First-principles data

Q: What does WC give for Mn₃Se₂ (P4mm, tetragonal)?
A: The total magnetic moment per atom is 1.53 μB/atom.